DFT results

Within DFT-PBEsol, the band of the O-H stretch of hydrogen-bonded OH bonded to Hf and Si (one mode per cell) at the reacting site before the step O-HfCl3* + H → O-HfCl2* + HCl (earlier: HfCl4 binds at O-H and loses Cl as HCl) on α-cristobalite SiO2(101) with 4.9 single silanols per nm² (1.6 nm² cell) (remark: not checked against measurements; rough, from few k-points) is found to have an infrared intensity per cell, sum of the two in-plane polarizations of 840 km/mol. The band of the bend of SiH bonded to Ge and two Si (2 modes per cell) beside the reacting site before the step Si2H6(g) → Si2H5* + H* (at two bonded surface atoms (bare Ge and bare Ge)) on otherwise H-terminated Si(110) (1.3 nm² cell) was studied in DFT-PBEsol (remark: not checked against measurements; rough, from few k-points), where its infrared intensity per cell, sum of the two in-plane polarizations equals 510 km/mol.